| compound | symmetry | functional | result |
|---|---|---|---|
| Ru3GaAl2 | Cmmm | r²SCAN | unscreened Drude plasma energy 7.15 eV; smallest eigenvalue of the unscreened plasma frequency tensor 6.93 eV; ħω of the lowest plasmon 2.12 eV; width of the transparent region above the plasmon frequency 0.00 eV; localized surface plasmon resonance quality factor −ε_1/ε_2 at 633 nm 1.0; solar absorptance α_s (opaque) 32 % |
| Ag5Sb | Cmmm | r²SCAN | unscreened Drude plasma energy 6.35 eV; smallest eigenvalue of the unscreened plasma frequency tensor 5.95 eV; localized surface plasmon resonance quality factor −ε_1/ε_2 at 633 nm 0.57; solar absorptance α_s (opaque) 30 %; luminous transmittance T_lum for a 10 nm thin film 28 %; spectral extent of optical hyperbolicity 0.00 eV |
| LaMgSi | Pnma | r²SCAN | unscreened Drude plasma energy 2.35 eV; smallest eigenvalue of the unscreened plasma frequency tensor 2.10 eV; ħω of the lowest plasmon 13.00 eV; solar absorptance α_s (opaque) 50 %; luminous transmittance T_lum for a 10 nm thin film 25 %; spectral extent of optical hyperbolicity 0.00 eV |
| Ca2MgPd4Ge3 | P-4m2 | r²SCAN | unscreened Drude plasma energy 4.77 eV; smallest eigenvalue of the unscreened plasma frequency tensor 4.00 eV; ħω of the lowest plasmon 12.76 eV; localized surface plasmon resonance quality factor −ε_1/ε_2 at 633 nm 0.89; solar absorptance α_s (opaque) 33 %; luminous transmittance T_lum for a 10 nm thin film 45 % |
| Ag2Au | I4/mmm | r²SCAN | unscreened Drude plasma energy 8.77 eV; smallest eigenvalue of the unscreened plasma frequency tensor 8.07 eV; localized surface plasmon resonance quality factor −ε_1/ε_2 at 633 nm 8.3; solar absorptance α_s (opaque) 13 %; luminous transmittance T_lum for a 10 nm thin film 62 %; spectral extent of optical hyperbolicity 0.00 eV |
| La4C5 | Pbam | r²SCAN | unscreened Drude plasma energy 2.69 eV; smallest eigenvalue of the unscreened plasma frequency tensor 2.21 eV; ħω of the lowest plasmon 10.91 eV; solar absorptance α_s (opaque) 58 %; luminous transmittance T_lum for a 10 nm thin film 49 %; spectral extent of optical hyperbolicity 0.00 eV |
| La4Pd2Cu5 | P2/m | r²SCAN | unscreened Drude plasma energy 3.30 eV; smallest eigenvalue of the unscreened plasma frequency tensor 3.00 eV; ħω of the lowest plasmon 11.05 eV; localized surface plasmon resonance quality factor −ε_1/ε_2 at 633 nm 0.34; solar absorptance α_s (opaque) 41 %; luminous transmittance T_lum for a 10 nm thin film 34 % |
| Mo3RuBe8 | P3m1 | r²SCAN | unscreened Drude plasma energy 3.76 eV; smallest eigenvalue of the unscreened plasma frequency tensor 3.68 eV; ħω of the lowest plasmon 21.30 eV; solar absorptance α_s (opaque) 39 %; luminous transmittance T_lum for a 10 nm thin film 16 %; spectral extent of optical hyperbolicity 0.00 eV |
| HgIn2Bi | Fm-3m | r2SCAN+rVV10 | unscreened Drude plasma energy 6.92 eV; ħω of the lowest plasmon 10.96 eV; solar absorptance α_s (opaque) 29 %; luminous transmittance T_lum for a 10 nm thin film 7 %; average interband ε₂ between 800 and 2500 nm 34 |
| YMg4 | I4/m | r²SCAN | unscreened Drude plasma energy 4.04 eV; smallest eigenvalue of the unscreened plasma frequency tensor 3.85 eV; ħω of the lowest plasmon 11.10 eV; localized surface plasmon resonance quality factor −ε_1/ε_2 at 633 nm 0.36; solar absorptance α_s (opaque) 31 %; luminous transmittance T_lum for a 10 nm thin film 23 % |
| Ti7VN8 | Fm-3m | r²SCAN | unscreened Drude plasma energy 4.97 eV; ħω of the lowest plasmon 2.79 eV; width of the transparent region above the plasmon frequency 0.00 eV; localized surface plasmon resonance quality factor −ε_1/ε_2 at 633 nm 1.7; solar absorptance α_s (opaque) 30 %; luminous transmittance T_lum for a 10 nm thin film 58 % |
| ZrCuAs2 | I4/mmm | r²SCAN | unscreened Drude plasma energy 4.66 eV; smallest eigenvalue of the unscreened plasma frequency tensor 2.81 eV; ħω of the lowest plasmon 18.43 eV; solar absorptance α_s (opaque) 41 %; luminous transmittance T_lum for a 10 nm thin film 23 %; spectral extent of optical hyperbolicity 0.00 eV |
| Sr3Fe2PtO9 | P-3m1 | r2SCAN+U | unscreened Drude plasma energy 1.94 eV; smallest eigenvalue of the unscreened plasma frequency tensor 1.43 eV; solar absorptance α_s (opaque) 70 %; luminous transmittance T_lum for a 10 nm thin film 62 %; average interband ε₂ between 800 and 2500 nm 9.1 |
| K2CuTe2 | C2/m | r2SCAN+rVV10 | unscreened Drude plasma energy 2.24 eV; smallest eigenvalue of the unscreened plasma frequency tensor 0.18 eV; ħω of the lowest plasmon 1.83 eV; width of the transparent region above the plasmon frequency 1.38 eV; solar absorptance α_s (opaque) 64 %; luminous transmittance T_lum for a 10 nm thin film 97 % |
| SrScZn4 | P6/mmm | r²SCAN | unscreened Drude plasma energy 3.93 eV; smallest eigenvalue of the unscreened plasma frequency tensor 2.47 eV; ħω of the lowest plasmon 11.57 eV; localized surface plasmon resonance quality factor −ε_1/ε_2 at 633 nm 0.30; solar absorptance α_s (opaque) 44 %; luminous transmittance T_lum for a 10 nm thin film 32 % |
| BaSr2In | Immm | r²SCAN | unscreened Drude plasma energy 2.86 eV; smallest eigenvalue of the unscreened plasma frequency tensor 2.67 eV; ħω of the lowest plasmon 8.70 eV; localized surface plasmon resonance quality factor −ε_1/ε_2 at 633 nm 0.57; solar absorptance α_s (opaque) 44 %; luminous transmittance T_lum for a 10 nm thin film 50 % |